Simulation summary

Pd5Sn [Cmmm] by DFT-PBEsol (remark: without LO-TO splitting) -> highest-frequency Γ mode without LO–TO splitting 212 cm-1
tetragonal Pt4Zn3Ga [I4/mmm, no. 139] by DFT-PBEsol (remark: without LO-TO splitting) -> highest-frequency Γ mode without LO–TO splitting 222 cm-1
hexagonal Hf2Mn3Ga [P6_3/mmc, no. 194] by DFT-PBEsol (remark: without LO-TO splitting) -> highest-frequency Γ mode without LO–TO splitting 327 cm-1
monoclinic BaAgBiTe3 [P2_1/m, no. 11] by PET-OMat-S+D3(BJ) (machine-learned potential) (remark: without LO-TO splitting) -> highest-frequency Γ mode without LO–TO splitting 126 cm-1
tetragonal W2MoGe3Si3 [I4mm, no. 107] by PET-OMAD-S (machine-learned potential) (remark: without LO-TO splitting) -> highest-frequency Γ mode without LO–TO splitting 387 cm-1
Pd5Ag7 [C2/m] by EAM (force field) (remark: without LO-TO splitting) -> highest-frequency Γ mode without LO–TO splitting 191 cm-1
monoclinic ordered GeS0.4Se0.2Te0.4 [Cm, no. 8] by MACE-MPA-0 (machine-learned potential) (remark: without LO-TO splitting) -> highest-frequency Γ mode without LO–TO splitting 248 cm-1
monoclinic ordered In0.625Ga0.375Te0.5Se0.5 [Cm, no. 8] by rVV10 (remark: without LO-TO splitting) -> highest-frequency Γ mode without LO–TO splitting 227 cm-1
hexagonal Ca3Bi2Sb [P6_3/mcm, no. 193] by MACE-MPA-0 (machine-learned potential) (remark: without LO-TO splitting) -> highest-frequency Γ mode without LO–TO splitting 177 cm-1
tetragonal Ti5CrRh4 [P4/mmm, no. 123] by MACE-MPA-0 (machine-learned potential) (remark: without LO-TO splitting) -> highest-frequency Γ mode without LO–TO splitting 285 cm-1
tetragonal CaMg2Y3 [P4/mmm, no. 123] by DFT-PBEsol (remark: without LO-TO splitting) -> highest-frequency Γ mode without LO–TO splitting 232 cm-1
IrBiSb [P21/c] by PET-OMat-S (machine-learned potential) (remark: without LO-TO splitting) -> highest-frequency Γ mode without LO–TO splitting 217 cm-1